compound, symmetry, system, functional, volume per atom [A^3/atom]
Co5Ni, Cmmm, -0.8% uniaxial strain along [100], EAM (force field), 11